Simulation summary

We ran DD-PBE0 on r²SCAN geometries on interstitial Sn in amorphous La2O3 (EF = Eg/2 above the VBM) (remark: not checked against measurements; a learned potential made the glass; this method may prefer other sites) and found that its lowest-energy charge state is 2 e.

We ran r2SCAN meta-GGA on a Mn atom occupying a Ti lattice site in antiferrodistortive TiSrO3 (overall spin moment 3 μB when the defect charge is 0, 4 μB when it is -1) (remark: depends on the cell's size; may include a distortion of the host itself; from an extrapolated curve; such barriers missed their lab check, and real ones can be far lower) and found that its classical thermal barrier for electron capture from the 1D configuration-coordinate model, starting charge state 0 is 0.18 eV, its activation barrier for capture of an electron at charge 0, Marcus model is 0.18 eV and its activation barrier for capture of a hole at charge -1, Marcus model is 0.20 eV.

We ran r²SCAN+rVV10 on anatase TiO2 co-doped with 1 Er and 1 Ta on Ti sites per 16 formula units (lowest in energy of the arrangements tried, cell shape and volume relaxed, space group P1) (remark: not checked against measurements) and found that its mean bond distance around Ti is 1.948 angstrom, its effective coordination number of Ti is 5.8, its mean bond distance around Ta is 1.964 angstrom, its effective coordination number of Ta is 6, its mean bond distance around Er is 2.144 angstrom and its effective coordination number of Er is 5.9.

We ran ωB97X-D3(BJ) on the reactant-side complex (gas-phase protolysis, MoO2(OH)Cl + H2O → MoO2(OH)2 + HCl) (spin-zero state) and found that its H–Cl distance (bond formed in the reaction) is 2.72 angstrom and its MBO(H–Cl) for the bond formed during the reaction is 0.00.

When a C atom (in C4H12N2Sb; bonded to 3 H and N; one of 4 alike) of the adsorbed product of the step O-H* + Sb(NMe2)3 → O-Sb(NMe2)2* + HNMe2 on hydroxylated (0001) surface of α-Al2O3 with a bridging OH density of 15.3 nm⁻² (at a coverage of 0.73/nm²) is calculated with r²SCAN ΔSCF on r²SCAN+rVV10 geometries (remark: not checked against measurements; the product may have lower forms; less sure, as electrons probably drifted into a level that the hole pulls down), the core-level C 1s binding-energy shift (relative to C bonded to 3 H and N in gaseous Sb(NMe2)3) is -0.79 eV and the final-state (screening) part of the C 1s shift (relative to C bonded to 3 H and N in gaseous Sb(NMe2)3) is -0.78 eV.

We ran TASK on a V_O–2H complex near the Al2O3/Al0.25Ga0.75N(0001) interface (0.8 Å into amorphous Al2O3 from interface 1 (Ga face, (0001), of Al0.25Ga0.75N)) (remark: one site in one model; shallow levels aren't counted; the passivant doesn't stay bonded at the defect; includes a wider rearrangement of the stack; its depth differs with its charge) and found that its most stable defect charge state with the Fermi energy at the valence-band maximum of Al0.25Ga0.75N is 4 e and its charge state with the lowest formation energy for EF at the CBM of Al0.25Ga0.75N is 0.00 e.

When inward migration of hydrogen at the Si/Ti-terminated (210) surface of TiSi (axes b < c < a, 1.0 H atoms/nm², from its most stable site up to 2.15 Å deep to that 2.15 to 4.3 Å deep) is calculated with BEEF-vdW on rescaled rev-vdW-DF2 geometries (remark: not checked against measurements), the overall activation barrier Ea (not ZPE-corrected) is 0.88 eV.

When interstitial O near the interface of Al2O3 on cation-terminated In0.5Ga0.5As(001) (5.8 Å into the amorphous Al2O3 from interface 1, the upper cation-terminated (001) face of In0.5Ga0.5As against Al2O3, bonded to 2 Al + 1 O at charge 0, bonded to 3 Al at charge -2) is calculated with HSE06 hybrid DFT (remark: one site in one model), the total spin magnetic moment (q = -2) is 0.00 μB, the shortest bond distance from the O atom, to a neighbouring Al, charge state -2 is 1.736 angstrom and the IAO partial charge on O (charge state -2) is -0.91 e.

We ran optB88-vdW//rev-vdW-DF2 on F(ads) on Ir(100) (remark: the same calculation in rev-vdW-DF2 missed its lab check on binding energies) and found that its free energy of adsorption with harmonic vibrational contributions at 200 °C and 10 Pa is -2.85 eV, its free energy of adsorption with harmonic vibrational contributions at 300 °C and 10 Pa is -2.64 eV and its free energy of adsorption with harmonic vibrational contributions at 400 °C and 10 Pa is -2.43 eV.

When an O atom (bonded to 3 In and 1 Zn; 2.51 Å from the defect) at an O vacancy with one H 2.2 Å away (charge -1; as H on metal; the missing O was bonded to 4 In; the metals nearest to the vacant site are In at 1.8 Å, In at 2.0 Å, In at 2.4 Å, In at 2.6 Å and In at 3.7 Å) in amorphous indium gallium zinc oxide with an atomic ratio of In:Ga:Zn = 3:1:1 is calculated with HSE06 on r²SCAN geometries (remark: such values missed their lab check; a learned potential made the glass; it may ionize in a larger cell; metals trap two of the electrons, and in HSE06 such forms are almost never as stable as charge +1), the ¹⁷O quadrupole coupling C_Q (eQV_zz/h) is 2.51 MHz.

We ran r²SCAN ΔSCF on r²SCAN+rVV10 geometries on an F atom (bonded to C, and to Hf of the surface) of intact adsorbed hexafluoroacetylacetone (enol) on hydroxylated monoclinic HfO2(001) surface (7.6 bridging OH/nm²) (at a coverage of 0.95/nm²) (remark: its lab check passed, but had no case like this; at best metastable, as a reacted form is lower) and found that its F 1s core ionization energy (relative to the vacuum level of the surface with no adsorbate, calibrated using one experimental peak) is 693.58 eV.

We ran HSE06 on r²SCAN geometries on a Ga atom (neighbours O at 1.83, 1.83 and 1.94 Å; H at 1.55 Å; nearest metal Zn at 2.78 Å; 1.55 Å from the defect) at interstitial H (charge -1; as H on metal; nearest metals Ga at 1.6 Å, Zn at 2.3 Å, Zn at 2.4 Å, Ga at 2.7 Å and Zn at 3.1 Å) in amorphous In-Ga-Zn oxide (In:Ga:Zn = 1:3:2) (remark: such values missed their lab check; a learned potential made the glass; usually not the lowest form at this charge) and found that its nuclear quadrupole coupling constant C_Q of ⁷¹Ga is 23.7 MHz and its quadrupole asymmetry parameter η is 0.64.

When a Fe atom occupying an In lattice site in zinc-blende InP in F-43m, cubic (charge -1, spin 2, about D2d symmetry, nucleus: In with 4 P at 2.54 to 2.57 Å, 4.13 Å from the atom with the most spin, mean of 8 alike) is calculated with r²SCAN on HSE06 geometries, the ∫(ρ↑ − ρ↓) dV over the atom's Voronoi cell is 0.008 electrons.

When SiH3SiHSiH3 adsorbate on CoSi2(111) (Si termination) precovered with diisopropylacetamidinate at 1.3 nm⁻² (1.49 nm² cell, iPr-amd: N,N'-diisopropylacetamidinate) is calculated with rev-vdW-DF2 (remark: this method missed its lab check on clean surfaces; an adsorbed state may be short-lived), the reaction energy of formation from gaseous SiH4 and gaseous H2 is -0.76 eV.

When a single Au adatom on Al(111) under 1.5% of biaxial tension is calculated with RPBE (remark: not checked against measurements), the adatom migration barrier for hopping in the most favorable direction is 0.119 eV and the energy barrier for the exchange mechanism with a surface atom is 0.465 eV.

We ran LAK on r²SCAN geometries on a Zn atom (bonded to 4 O; 3.62 Å from the defect) at an O vacancy (charge +2; the missing O was bonded to 1 Ga and 3 Zn; nearest metals Zn at 2.0 Å, Zn at 2.5 Å, Zn at 2.8 Å, Zn at 2.8 Å and Ga at 3.0 Å) in amorphous indium gallium zinc oxide with an atomic ratio of In:Ga:Zn = 1:3:6 (remark: such values missed their lab check; a learned potential made the glass; includes a lasting rearrangement of the glass) and found that its C_Q(⁶⁷Zn) is 16.0 MHz.

When Nb on Te's site in free-standing monolayer 2H-MoTe2 is calculated with r²SCAN+rVV10 + spin-orbit coupling (remark: such values missed their lab check), the (-2/-1) CTL above the VBM is 1.63 eV, the (-2/-1) CTL below the CBM is -0.59 eV and the (-1/-2) transition level referenced to vacuum is -3.32 eV.

We ran optB88-vdW//rev-vdW-DF2 on the reaction Ni(EtCp)2* → Ni(EtCp)* + (EtCp)* on Ni(111) (remark: this method puts whole depositions too far uphill) and found that its ΔE_rxn (species adsorbed separately) is -1.75 eV.

When a Ga atom (bonded to 4 O; 3.96 Å from the defect) at an O vacancy holding one H (charge +1; as H on metal; the missing O was bonded to 1 In and 2 Ga; nearest metals Ga at 1.6 Å, In at 2.2 Å, Ga at 2.8 Å, In at 3.4 Å and Ga at 3.6 Å) in indium gallium oxide (amorphous, 1 In per 1 Ga) is calculated with HSE06 on r²SCAN geometries (remark: such values missed their lab check; a learned potential made the glass; includes a lasting rearrangement of the glass), the nuclear quadrupole coupling constant C_Q of ⁷¹Ga is -12.4 MHz.

We ran r2SCAN meta-GGA on a pair made of a Sn atom occupying a Ga lattice site and a Mg atom occupying a Ga lattice site in zinc-blende GaAs (defect charge of 0) (remark: such values missed their lab check, which had only other elements; one k-point can split like atoms by about 0.3 eV) and found that its initial-state chemical shift of the gallium 2p binding energy for one atom 3.5 Å from the centre of the defect, referenced to the perfect lattice is -0.02 eV, its initial-state chemical shift of the gallium 2p binding energy for one atom 4.5 Å from the centre of the defect, referenced to the perfect lattice is -0.10 eV, its initial-state Ga 2p core-level binding-energy shift relative to the perfect crystal, averaged over 4 atoms 5.3 Å from the defect center is -0.12 eV and its initial-state chemical shift of the gallium 2p binding energy for one atom 6.0 Å from the centre of the defect, referenced to the perfect lattice is -0.14 eV.

We ran LAK on r²SCAN geometries on an O atom (bonded to 3 Ga at 1.85 to 1.86 Å) in indium gallium oxide (amorphous, 1 In per 5 Ga) (defect-free, melt-quenched sample 7) (remark: such values missed their lab check; a learned potential made the glass) and found that its ¹⁷O quadrupole coupling C_Q (eQV_zz/h) is 6.54 MHz.

When a pair made of a S atom occupying an O lattice site and a Be atom occupying a Ga lattice site in beta-Ga2O3 in C2/m, monoclinic (charge 0, spin 1/2, on the Ga site with 4 O at a mean 1.84 Å and the O site with 3 Ga at a mean 1.91 Å, about Cs symmetry, nucleus: O with 3 Ga at 1.84 to 1.95 Å, 2.89 Å from the atom with the most spin, mean of 2 alike) is calculated with HSE06 hybrid DFT (remark: this charge is never the stable one), the isotropic part of the ¹⁷O hyperfine tensor is -14.2 MHz, the anisotropic ¹⁷O hyperfine coupling constant b (A∥ = a + 2b) is -6.86 MHz, the CQ(¹⁷O) is 5.29 MHz, the η is 0.43, the ∫(ρ↑ − ρ↓) dV over the atom's Voronoi cell is 0.040 electrons and the net s-electron spin within the atom's projector augmented-wave sphere is 0.002 electrons.

When the aqueous cleavage of the Si-O bond of Si(NH2)2(OH)-OSiH3 (a cluster model of silicon oxynitride) by HO2⁻ (keeping its O-O bond) (extra explicit waters: 3, etchant: 1 M, mechanism: associative) is calculated with PBE0-D3(BJ)/SMD//B3LYP-D4 (remark: this method missed its lab check), the G_rel of the reactant complex (RC) at 25 °C, with the infinitely separated reactants set to zero is -4.6 kJ/mol, the activation free energy ΔG‡ from the isolated reactants to TS1 at 25 °C (H transfer with formation of the Si-O bond) is 45.4 kJ/mol, the Gibbs free energy of the first intermediate (adduct) relative to the separated reactants at 25 °C is 10.2 kJ/mol, the Gibbs free energy of the second transition state (H transfer) relative to the separated reactants at 25 °C is 20.8 kJ/mol, the free energy of intermediate 2 (an adduct) with respect to the isolated reactants at 25 °C is -5.1 kJ/mol and the free energy of the Si–O bond-forming transition state TS3 relative to the isolated reactants at 25 °C is 41.7 kJ/mol.

We ran LDA on r²SCAN+rVV10 geometries on a slab model of the monoclinic Hf0.5Zr0.5O2 (111) surface (P21/c, free-standing, 6 cation layers) (Hf and Zr in alternate planes, bare, doped with 1 La for Hf and 1 interstitial H per 49 Å² cell, dopants in the second cation layer) (remark: not checked against measurements) and found that its solution energy with chemical potentials set by H2O, hexagonal La2O3 and monoclinic HfO2 is -0.396 eV per La and its change in vacuum-level offset upon doping (face nearer the dopants minus far face) is -0.02 eV.